Simulation summary

Task: estimate the LDA result for TiNbSi₄ (Amm2) (remark: doubtful: it includes the strain energy of another functional's geometry).
Answer: formation energy per atom -0.58 eV atom⁻¹

Q: What does r2SCAN+D3(BJ) give for In₂TeP (Imma)?
A: The maximum first-shell P–neighbour separation r_max is 2.688 Å.